{"compound": "monoclinic Cu₃KS₂", "space_group": "C2/m", "method": "r2SCAN meta-GGA", "magnetic moment per atom [μB per atom]": 0.00}
{"compound": "ScAu2In", "space_group": "Fm-3m", "system": "neutral Sc vacancy", "method": "r2SCAN meta-GGA", "net magnetic moment of the vacancy supercell relative to the pristine supercell [μ_B]": 0.00}